First-principles data

α-PbO<sub>2</sub>-type TiO<sub>2</sub> co-doped with 2 V on Ti sites and 2 N on O sites in 8 formula units, lowest arrangement found, stress-free | r2SCAN+rVV10 (remark: this method missed its lab check; these methods wrongly put other TiO2 phases below rutile; the α-PbO2-type cell's phonons weren't tested) | energy with the rutile phase taken as zero: -13.1 meV per formula unit
second transition state in the aqueous cleavage of the Ga-O bond of Ga(OH)2(H2O)-OSi(OH)3 (a cluster model of a silicate of Ga) by HF with H3O⁺, 3 further explicit waters, etchant at 1 mol/L, its parts already together, a path on which the metal first binds the new group; at this point: H transfer | B3LYP-D4/C-PCM | internuclear distance of the scissile Ga–O bond to the leaving group: 2.002 Å | imaginary-mode frequency ν<sub>i</sub> (magnitude): 457 cm-1
wurtzite GaN with 20.8% B on the cation sublattice, stress-free, one quasi-random Ga38B10N48 cell, uniform polarization reversal through the layered hexagonal structure | DFT (LDA) | P<sub>s</sub> = ΔP/2 along the c axis: 147.6 μC/cm²
H<sub>3</sub>PO<sub>4</sub>-aided reaction of Si(NH<sub>2</sub>)<sub>3</sub>-NHSiF<sub>3</sub> (SiN cluster model) with liquid water to break the Si-N bond, 3 further explicit waters, etchant at 1 mol/L, associative path | ωB97M-V/C-PCM//B3LYP-D4 (remark: this method missed its lab check; the change with temperature is unreliable; probably overstates the barrier, as another protonated group would leave first; ωB97M-V's Si-N barriers are far below those from measured etch rates) | log10 of the Eyring rate constant per bond (s⁻¹) at 80 °C and 1 M etchant: -6.1 | log10 of the Eyring rate constant per bond (s⁻¹) at 160 °C and 1 M etchant: -2.6
H2Se adsorbed on α-cristobalite SiO2(101) with 2.4 OSiMe3 and 2.4 OH per nm², coverage 0.61 per nm², intact | HSE06-D3//r2SCAN+rVV10 (remark: not checked against measurements; one of several forms of this termination) | adsorption energy, negative when adsorption is favourable: -0.51 eV
amorphous InGaZnO4, O atom (neighbours Ga at 1.85 Å (which has 5 O), In at 2.08 Å (4 O), In at 2.10 Å (6 O); 3.79 Å from the defect) at an O vacancy (charge 0; the missing O was bonded to 3 In and 1 Ga; nearest metals In at 1.9 Å, In at 2.0 Å, In at 2.5 Å, Ga at 2.5 Å and Ga at 2.9 Å) | r2SCAN with half a core hole (remark: such values missed their lab check; a learned potential made the glass) | chemical shift of the O K absorption edge onset vs. the same atom with the defect absent: 0.23 eV | ΔE<sub>centroid</sub> (O K-edge XAS, relative to the same atom without the defect): 0.06 eV
cobalt monosilicide in P2<sub>1</sub>3, No. 198, Ti<sub>Co</sub> | r2SCAN + defect scattering theory (remark: not checked against measurements; only the initial slope, as a whole at.% may add far less; may not be converged with the cell's size; it's magnetic in only some functionals) | dρ_0/dc (c → 0): 1710 μΩ cm per at.%
O-decorated 52.2° Σ75 (3 -4 0)/(2 -11 10) asymmetric GB of CsCl-structured RuAl, lowest arrangement found, 1.5 solute atoms per nm² | r2SCAN + Landauer transport (remark: this method missed its lab check on pure metals' clean boundaries) | solute contribution to the specific grain boundary resistance: 0.17 fΩ m² | RA: 1.51 fΩ m² | electron reflection coefficient R (mean), (3 -4 0) side incidence: 67.2 % | electron reflection coefficient R (mean), (2 -11 10) side incidence: 67.3 % | areal Landauer conductance: 0.4452 ×10¹⁵ S/m²
H–Si(110) (one Si–H bond per surface Si), band of the antisymmetric C-H stretch of CH3 bonded to Si (6 modes per cell) at the reacting site after the step Si-H* + SiMe3(NMe2) → Si-SiMe3* + HNMe2, 1.3 nm² cell | rev-vdW-DF2 (remark: not checked against measurements; the product may have lower forms) | absolute IR intensity A per cell (E-field perpendicular to the surface): 14 km/mol
aqueous-phase hydrolysis of the Ge-O linkage by water in the GeCl<sub>3</sub>-OGeH<sub>3</sub> cluster representing GeO<sub>2</sub>, 3 further explicit waters, in pure water, associative path | LC-ωPBE-D3(BJ)/SMD//B3LYP-D4 (remark: this method missed its lab check; the change with temperature is unreliable; the vibrations don't confirm a saddle) | log10(k<sub>Eyring</sub>/s⁻¹) per bond at 80 °C in pure water: 5.0 | log10(k<sub>Eyring</sub>/s⁻¹) per bond at 160 °C in pure water: 4.8
copper (100) surface, bare before adsorption, with 11.8 × 10¹⁴ Br atoms/cm² adsorbed, 1.01 nm² cell | r2SCAN+rVV10 (remark: a rebuilt layer, which a real surface needn't reach; this method missed its lab check on level shifts) | work function (WF): 5.98 eV | Φ(modified) − Φ(unmodified): 1.39 eV
clean GaN(10-10), neutral Sc atom on Ga's site, 1.32 nm² cell | r2SCAN+rVV10 (remark: this method missed its lab check) | segregation energy from the sixth atomic layer to the top atomic layer, negative if favourable: -0.59 eV | subsurface segregation energy from layer 6 to layer 2, negative if favored: -0.17 eV | E<sub>seg</sub> (layer 6 → layer 3), negative if favorable: -0.08 eV | segregation energy from the sixth to the fourth atomic layer, negative if favourable: 0.01 eV
fluorite-type niobium dihydride | r2SCAN + Boltzmann transport with electron-phonon scattering (remark: this method missed its lab check) | electron-phonon resistivity ρ<sub>e</sub>-ph at T = 295 K: 12.9 μΩ-cm | electron mean free path λ at 295 K, from the ρλ product and the phonon-limited resistivity: 6.32 nm
Mo3Si in Pm-3n, free-standing 0.42 nm diameter [111] nanowire, 8 atoms per repeat, as Mo6Si2, 300 K, current along the wire | PBEsol on rescaled r2SCAN geometries (remark: not checked against measurements; partly reconstructed from the ideal cut; gapped, so only thermal carriers conduct and the value is very unsure) | ballistic Landauer conductance: 0.0002 G₀ | specific ballistic conductance G<sub>b</sub>/A: 0.0001 ×10¹⁵ S/m² | ballistic conductance per unit area relative to bulk: 0.0001 | σ/σ<sub>bulk</sub> (same constant τ): 0.000
β-trisilicon tetranitride, B<sub>Si</sub>–P<sub>Si</sub> pair, charge +1, spin 1/2, about C1 symmetry, nucleus: N with 3 Si at 1.74 Å, 2.83 Å from the atom with the most spin | hybrid DFT (HSE06) | ¹⁴N HFC principal value A<sub>ii</sub> (lowest in magnitude): 0.83 MHz | principal component of A(¹⁴N) with the second-largest magnitude: 0.84 MHz | A(¹⁴N) principal value (largest in magnitude): 15.8 MHz | part of the ¹⁴N hyperfine constant a<sub>iso</sub> due to core-electron spin polarization: -4.82 MHz
iridium in Fm-3m, No. 225, intrinsic stacking fault on (111), in a short supercell | DFT (r2SCAN) (remark: rough) | excess volume per unit fault area, ΔV/A: 0.00 Å
a regular Al-Sn bond near the interface of amorphous Al2O3 on SnO(001), 0.7 Å into the SnO from interface 1, total charge 0, reaction: Al-Sn + H2O → Al-OH + H-Sn | HSE06+D3(BJ) + transition-state theory with a kT/h prefactor (remark: one path at one site in one model; an end point may not be fully relaxed; the reactants have a lower arrangement; not checked against measurements) | log10(k<sub>f</sub>/s⁻¹) with zero-point energy correction at 125 °C: -9.4 | log10(k<sub>f</sub>/s⁻¹) with zero-point energy correction at 400 °C: 0.0
wet-etch reaction in which aqueous OH⁻ breaks the Ge-Ge bond of germanium modeled as a Ge(GeH<sub>3</sub>)<sub>3</sub>-GeH<sub>3</sub> cluster, 3 further explicit waters, etchant at 1 mol/L, direct path with no adduct | ωB97M-V/SMD//B3LYP-D4 (remark: this method missed its lab check; ωB97M-V's barriers for Ge and SiGe are far above those from measured etch rates) | Gibbs free energy barrier at 25 °C (largest rise from the reactants or any preceding minimum): 121.6 kJ/mol | log10 of the Eyring rate constant per bond (s⁻¹) at 25 °C and 1 M etchant: -8.5 | log_10 of the per-bond second-order Eyring rate constant (M⁻¹ s⁻¹) at 25 °C in the dilute limit: -8.5
dissociative electron ionisation of an isolated TaCl<sub>5</sub>(PH<sub>3</sub>) molecule giving neutral TaCl<sub>4</sub>(PH<sub>3</sub>), Cl⁺ and 2 outgoing electrons | r2SCAN-D4//ωB97X-D3(BJ) (remark: not checked against measurements) | thermochemical threshold E<sub>th</sub>(0 K): 16.82 eV
LuPt<sub>2</sub>Si<sub>2</sub> in I4/mmm, No. 139, r2SCAN structure | LAK + Boltzmann transport with a constant mean free path (remark: not checked against measurements) | transverse Lorentz-force magnetoresistance Δρ/ρ (mean over three axes, B × MFP = 100 T nm): 0.88 % | transverse Lorentz-force magnetoresistance Δρ/ρ (mean over three axes, B × MFP = 1000 T nm): 32 % | ordinary (orbital) longitudinal magnetoresistance averaged over three axes at a field–mean-free-path product of 100 T nm: 0.33 % | ordinary (orbital) longitudinal magnetoresistance averaged over three axes at a field–mean-free-path product of 1000 T nm: 11 %
Dy-substituted polar orthorhombic ZrO<sub>2</sub> with Dy on 18.8% of cation sites and 4.69% of the O sites vacant to compensate it, stress-free, one quasi-random Zr26Dy6O61 cell | r2SCAN+rVV10 (remark: not checked against measurements; the polar phase is strongly distorted; a more distorted form of the stress-free polar phase is lower) | bulk modulus (Voigt–Reuss–Hill average): 197 GPa | Hill shear modulus, G<sub>H</sub>: 81 GPa
4H-polytype SiC, (0001) surface with bilayer steps, remaining dangling bonds terminated by H, reaction Si2H6(g) → SiH3* + SiH3* (dissociative adsorption; SiH3 goes to the C atom and SiH3 to the Si atom) at an atom of a step's edge and a top atom bonded to it (bare C and bare Si), 2.62 nm² cell | RPBE//r2SCAN+rVV10 (remark: not checked against measurements) | adsorption energy before reaction, E(adsorbed) − E(separated): 0.05 eV | product energy referenced to the separated reactants: -1.43 eV
hydroxylated wurtzite ZnO(0001), with 5.6 bridging OH per nm², gain peak (mostly the antisymmetric deformation of CH3 bonded to Si) in the infrared difference spectrum (after less before, reacting groups only, field normal to the surface, 20 cm-1 line width) of the step O-H* + SiMe3(NMe2) → O-SiMe3* + HNMe2, 1.1 nm² cell | r2SCAN+rVV10 (remark: not checked against measurements; the slab has an unscreened polarization field; the product may have lower forms) | IR band strength gained per cell, quoted for a single line with the same peak height: 4.5 km/mol
magnesium monoxide in Fm-3m, No. 225, V<sub>Mg</sub>–H<sub>i</sub> pair, in its lowest form at each charge | DD-r2SCAN (remark: the supercell may bias an open shell's anisotropy; not checked against measurements) | biaxial strain coefficient of the defect formation energy ((001) plane, tensile positive), lowest value over all orientations, charge state +1, Fermi energy at the valence-band edge: -95 meV/% | biaxial strain coefficient of the defect formation energy ((001) plane, tensile positive), highest value over all orientations, charge state +1, Fermi energy at the valence-band edge: -34 meV/% | dE_f/dε for uniaxial stress ∥ [110] (ε > 0 in tension, q = +1, E<sub>F</sub> = E<sub>VBM</sub>, min. over orientations): -45 meV/% | strain coefficient of the formation energy (tension positive) for uniaxial loading along [110] with free lateral relaxation, most positive over orientations, charge +1, Fermi level at E<sub>V</sub>: -9 meV/%